r2SCAN+rVV10//rev-vdW-DF2 run on H-transfer step from adsorbed CH₃NHCCH₂ to the Ru(0001) surface, CH₃NHCCH₂* → CH₂CNHCH₂* + H* (remark: not checked against measurements) finished: ΔEr (each adsorbed species calculated separately) = -0.25 eV
rev-vdW-DF2 run on Langmuir–Hinshelwood step cyclo[CCHCHCHCHCH](a) + O(a) → cyclo[CCCHCHCHCH](a) + OH(a) over Mo(110) (remark: not checked against measurements) finished: ΔEr (each adsorbed species calculated separately) = 0.79 eV
r2SCAN run on monoclinic HfO₂, Ruᵢ, spin state with total moment 1 μB for defect charge -1 and 0 μB for defect charge -2 (remark: one charge is never the lowest (negative U); such barriers missed their lab check, and real ones can be far lower) finished: classical e⁻ capture barrier (CCD curve crossing, q_initial = -1) = 0.01 eV, activation barrier for capture of an electron at charge -1, Marcus model = 0.01 eV
HSE06 (partly with r2SCAN force constants) + T-matrix and Boltzmann transport run on MgO (space group Fm3̄m, #225), As_O, 1 × 10²⁰ cm⁻³ neutral defects, each with 1 unpaired spin (remark: the same calculation in r2SCAN missed its lab check; leaves out scattering by the defect's spin or reorientation) finished: κL (300 K, defect mass perturbation only) = 45.8 W/(m K), κL (300 K, defect IFC perturbation only) = 33.1 W/(m K)